Calculated properties

Task: estimate the DFT (r2SCAN) result for Al$_{2}$B$_{2}$GaN$_{5}$ in Cm (+3.6% shear strain between [001] and [010]).
Answer: strain energy E$_{s}$ 5.899 meV/atom and tangential stress 6.031 GPa